When a (101) slab of Ti<sub>2</sub>Co<sub>2</sub>Pd (P4/mbm) (thickness t = 5.3 Å) is calculated with EAM (force field), the specific surface energy is 1.6 J m-2.
We ran DFT (r2SCAN) on the (10-11) surface of La2AuAl6Ge4 (R-3m) (11.0 Å film) and found that its specific surface energy is 1.1 J m-2.
When a (010) slab of InGa<sub>4</sub>NAs<sub>4</sub> (Cm) (thickness t = 7.8 Å) is calculated with vdW-DF3-opt1 (remark: doubtful: it includes the strain energy of another functional's geometry), the specific surface energy is 0.6 J m-2.
When a (010) slab of Ag<sub>2</sub>GeSTe<sub>2</sub> (Cmc2<sub>1</sub>) (thickness t = 3.6 Å) is calculated with hybrid DFT (HSE06), the specific surface energy is 0.1 J m-2.
When the (101) surface of KRh2P2 (I4/mmm) (11.1 Å film) is calculated with DFT-PBEsol, the specific surface energy is 1.1 J m-2.
We ran DFT (r2SCAN) on a (0001) slab of NiGeO<sub>3</sub> (R-3) (thickness t = 9.1 Å) and found that its specific surface energy is 1.0 J m-2.
When a (100) slab of ordered InAs<sub>0.6</sub>Sb<sub>0.4</sub> (C2/m) (thickness t = 9.3 Å) is calculated with DFT-PBEsol, the specific surface energy is 0.5 J m-2.
When a (001) slab of Y<sub>2</sub>Au (Pnma) (thickness t = 13.3 Å) is calculated with DFT (LDA) (remark: doubtful: it includes the strain energy of another functional's geometry), the specific surface energy is 1.5 J m-2.